Computed values

- unsupported 5-cation-layer HfO₂ (101) slab cleaved from the tetragonal P42/nmc phase, H₂O adsorbed on both surfaces at 5 per 45 Å² each, indexed to lattice parameters 3.6, 3.6 and 5.2 Å: r²SCAN+rVV10 (remark: not checked against measurements; it may have no barrier to the lower form; only metastable) Δd_1,2/d_bulk (cation layers counted from the surface, average of both surfaces) 1.5 %, Δd_2,3/d_bulk (cation layers counted from the surface, average of both surfaces) 0.8 %